Simulation summary

We ran HSE06 on r2SCAN geometries on a Zn atom (bonded to 4 O; 3.29 Å from the defect) at interstitial H (charge -1; as H on metal; nearest metals Ga at 1.6 Å, Zn at 3.1 Å, Zn at 3.2 Å, Ga at 3.2 Å and Zn at 3.3 Å) in reduced-density amorphous InGaZnO₄ (ρ = 5.24 g cm⁻³) (remark: such values missed their lab check; a learned potential made the glass; usually not the lowest form at this charge) and found that its ⁶⁷Zn quadrupolar coupling constant C_Q is -19.9 MHz.